First-principles data

## NaInGeO4 [Pnma]
HSE06 results
theoretical band gap: 4.06 eV

## GdZr₆WO₁₆ (gadolinium zirconium tungsten oxide) [I-4m2]
r²SCAN results
density: 7.01 g/cm³
energy above competing phases: 71 meV/atom
cohesive energy: 7.28 eV/atom